First-principles data

Y3Mg3Rh2Ga (P-62m) | r2SCAN | per-atom electron population of the occupied Y(4d) states 2.1 | centroid of the occupied Y 4d PDOS (EF = 0) -2.08 eV | per-atom electron population of the occupied Rh(4d) states 8.6 | centroid of the occupied Rh 4d PDOS (EF = 0) -2.28 eV | per-atom electron population of the occupied Ga(4s) states 1.5 | centroid of the occupied Ga 4s PDOS (EF = 0) -6.61 eV
Rb3VO3Se (P21/m) | r2SCAN | per-atom electron population of the occupied Rb(4p) states 6.0 | rubidium 4p band centre (filled states only, valence band top at zero) -9.99 eV | per-atom electron population of the occupied V(3d) states 3.1 | vanadium 3d band centre (filled states only, valence band top at zero) -3.19 eV | per-atom electron population of the occupied O(2p) states 4.9 | oxygen 2p band centre (filled states only, valence band top at zero) -2.45 eV
monoclinic Au6Sn2Ge (C2/m) | r2SCAN | per-atom electron population of the occupied Ge(4s) states 1.7 | centroid of the occupied Ge 4s PDOS (EF = 0) -8.68 eV | per-atom electron population of the occupied Ge(4p) states 2.8 | centroid of the occupied Ge 4p PDOS (EF = 0) -4.26 eV
C14H17BrN2 (P21) | r2SCAN+rVV10 | per-atom electron population of the occupied Br(4p) states 5.7 | bromine 4p band centre (filled states only, valence band top at zero) -0.51 eV
monoclinic AgSe2 (C2/m) | r2SCAN+rVV10 | per-atom electron population of the occupied Ag(4d) states 9.7 | centroid of the occupied Ag 4d PDOS (EF = 0) -4.48 eV | per-atom electron population of the occupied Se(4p) states 4.3 | centroid of the occupied Se 4p PDOS (EF = 0) -3.41 eV
trigonal KCdAu3(CN)6 (P312) | r2SCAN | per-atom electron population of the occupied C(2p) states 2.5 | carbon 2p band centre (filled states only, valence band top at zero) -3.99 eV | per-atom electron population of the occupied N(2p) states 3.7 | nitrogen 2p band centre (filled states only, valence band top at zero) -3.61 eV
monoclinic Ba2CaMnV2F14 (C2/c) | r2SCAN+U | per-atom electron population of the occupied Ba(5p) states 6.0 | barium 5p band centre (filled states only, valence band top at zero) -11.63 eV | per-atom electron population of the occupied Mn(3d) states 5.1 | manganese 3d band centre (filled states only, valence band top at zero) -2.06 eV | per-atom electron population of the occupied V(3d) states 2.9 | vanadium 3d band centre (filled states only, valence band top at zero) -2.36 eV
monoclinic Ba5AgP (P2_1/m) | r2SCAN | per-atom electron population of the occupied Ba(5p) states 6.0 | centroid of the occupied Ba 5p PDOS (EF = 0) -14.59 eV | per-atom electron population of the occupied Ag(4d) states 9.9 | centroid of the occupied Ag 4d PDOS (EF = 0) -4.94 eV | per-atom electron population of the occupied P(3p) states 5.0 | centroid of the occupied P 3p PDOS (EF = 0) -2.21 eV
cubic Ti2FeNi (Fm-3m) | r2SCAN | per-atom electron population of the occupied Ti(3d) states 2.9 | centroid of the occupied Ti 3d PDOS (EF = 0) -2.33 eV | per-atom electron population of the occupied Fe(3d) states 6.9 | centroid of the occupied Fe 3d PDOS (EF = 0) -2.09 eV | per-atom electron population of the occupied Ni(3d) states 8.7 | centroid of the occupied Ni 3d PDOS (EF = 0) -2.92 eV
rhombohedral Ca3Ag8Al (R3m) | r2SCAN | per-atom electron population of the occupied Ag(4d) states 9.9 | centroid of the occupied Ag 4d PDOS (EF = 0) -5.03 eV | per-atom electron population of the occupied Al(3p) states 2.9 | centroid of the occupied Al 3p PDOS (EF = 0) -2.04 eV
triclinic C6H3KN8O9 (P-1) | r2SCAN+rVV10 | per-atom electron population of the occupied K(3p) states 6.0 | potassium 3p band centre (filled states only, valence band top at zero) -10.71 eV | per-atom electron population of the occupied C(2p) states 2.4 | carbon 2p band centre (filled states only, valence band top at zero) -5.20 eV | per-atom electron population of the occupied O(2p) states 4.4 | oxygen 2p band centre (filled states only, valence band top at zero) -3.25 eV
triclinic BaP15 (P-1) | r2SCAN+rVV10 | per-atom electron population of the occupied Ba(5p) states 6.0 | centroid of the occupied Ba 5p PDOS (EF = 0) -14.50 eV | per-atom electron population of the occupied P(3p) states 3.4 | centroid of the occupied P 3p PDOS (EF = 0) -5.26 eV
trigonal TlScGeBr6 (P312) | r2SCAN+rVV10 | per-atom electron population of the occupied Tl(6s) states 2.0 | thallium 6s band centre (filled states only, valence band top at zero) -3.68 eV | per-atom electron population of the occupied Tl(6p) states 0.8 | per-atom electron population of the occupied Sc(3d) states 1.5 | per-atom electron population of the occupied Ge(4s) states 2.0 | germanium 4s band centre (filled states only, valence band top at zero) -6.01 eV
orthorhombic LuCoGe2 (Cmcm) | r2SCAN | per-atom electron population of the occupied Lu(5d) states 2.2 | centroid of the occupied Lu 5d PDOS (EF = 0) -3.21 eV | per-atom electron population of the occupied Lu(4f) states 14 | centroid of the occupied Lu 4f PDOS (EF = 0) -5.32 eV | per-atom electron population of the occupied Co(3d) states 8.1 | centroid of the occupied Co 3d PDOS (EF = 0) -1.71 eV
rippite (KNbSi2O7) | r2SCAN | per-atom electron population of the occupied O(2p) states 5.1 | oxygen 2p band centre (filled states only, valence band top at zero) -2.50 eV
orthorhombic Sr2Mg5Al5 (Pmmm) | r2SCAN | per-atom electron population of the occupied Al(3p) states 3.0 | centroid of the occupied Al 3p PDOS (EF = 0) -2.66 eV
tetragonal K2SbF6 (P4_2/mnm) | r2SCAN | per-atom electron population of the occupied K(3p) states 6.0 | potassium 3p band centre (filled states only, valence band top at zero) -13.19 eV | per-atom electron population of the occupied Sb(5s) states 1.3 | antimony 5s band centre (filled states only, valence band top at zero) -7.26 eV | per-atom electron population of the occupied Sb(5p) states 0.9 | antimony 5p band centre (filled states only, valence band top at zero) -7.08 eV
tetragonal PbHg2S2I2 (P4/mbm) | r2SCAN+rVV10 | per-atom electron population of the occupied Pb(6s) states 2.0 | lead 6s band centre (filled states only, valence band top at zero) -7.00 eV | per-atom electron population of the occupied Pb(6p) states 1.5 | per-atom electron population of the occupied Hg(5d) states 9.9 | mercury 5d band centre (filled states only, valence band top at zero) -6.33 eV | per-atom electron population of the occupied S(3p) states 4.8
monoclinic CoBiAs (P2_1/c) | r2SCAN | per-atom electron population of the occupied Co(3d) states 8.0 | centroid of the occupied Co 3d PDOS (EF = 0) -1.86 eV | per-atom electron population of the occupied Bi(6s) states 1.8 | centroid of the occupied Bi 6s PDOS (EF = 0) -11.04 eV | per-atom electron population of the occupied Bi(6p) states 3.1 | centroid of the occupied Bi 6p PDOS (EF = 0) -3.22 eV
monoclinic KC4O2F2 (P2/c) | r2SCAN | per-atom electron population of the occupied F(2p) states 5.3 | fluorine 2p band centre (filled states only, valence band top at zero) -6.26 eV
triclinic AlC3NS2Cl5 (P-1) | r2SCAN+rVV10 | per-atom electron population of the occupied Al(3p) states 0.8 | aluminum 3p band centre (filled states only, valence band top at zero) -2.80 eV | per-atom electron population of the occupied C(2p) states 2.4 | carbon 2p band centre (filled states only, valence band top at zero) -5.85 eV | per-atom electron population of the occupied N(2p) states 3.3 | nitrogen 2p band centre (filled states only, valence band top at zero) -4.29 eV
monoclinic Ti4AuZn5 (C2/m) | r2SCAN | per-atom electron population of the occupied Ti(3d) states 3.2 | centroid of the occupied Ti 3d PDOS (EF = 0) -1.45 eV | per-atom electron population of the occupied Au(5d) states 9.6 | centroid of the occupied Au 5d PDOS (EF = 0) -5.24 eV | per-atom electron population of the occupied Zn(3d) states 9.9 | centroid of the occupied Zn 3d PDOS (EF = 0) -7.33 eV
Co5Ru (Cm) | r2SCAN | per-atom electron population of the occupied Co(3d) states 7.7 | centroid of the occupied Co 3d PDOS (EF = 0) -2.68 eV | per-atom electron population of the occupied Ru(4d) states 7.4 | centroid of the occupied Ru 4d PDOS (EF = 0) -3.12 eV
monoclinic KFeB4O6F3 (P2_1/c) | r2SCAN+U | per-atom electron population of the occupied O(2p) states 5.0 | oxygen 2p band centre (filled states only, valence band top at zero) -5.16 eV | per-atom electron population of the occupied F(2p) states 5.6 | fluorine 2p band centre (filled states only, valence band top at zero) -5.49 eV